formula  symmetry  system  functional  remark  smallest-magnitude principal value of the ⁵³Cr hyperfine tensor [MHz]  intermediate-magnitude principal value of the ⁵³Cr hyperfine tensor [MHz]  ⁵³Cr hyperfine tensor eigenvalue with the largest absolute value [MHz]  core-polarisation term in a_iso(⁵³Cr) [MHz]
c-Si  -  Au–Cr complex (Au_Si–Crᵢ), charge -1, spin 2, about Cs symmetry, nucleus: Cr with 9 Si at 2.48 to 2.80 Å and 1 Au at 2.59 Å, part of the defect and with the most spin  HSE06  transition-metal guests' couplings missed their lab check; sensitive to the k-mesh; rough, as it's sensitive to the k-mesh; the orbital term is left out, and may be large  9.33  12.5  13.7  50.7
hexagonal La₂O₃  P3̄m1  Cr incorporated on the La sublattice (CrLa), charge -2, spin 5/2, about C1 symmetry, nucleus: Cr with 2 O at 2.03 Å, part of the defect and with the most spin  HSE06  transition-metal guests' couplings missed their lab check; this charge is never the stable one; the ground state is unsure; the orbital term is left out, and may be large  -17.6  -18.9  -20.9  45.7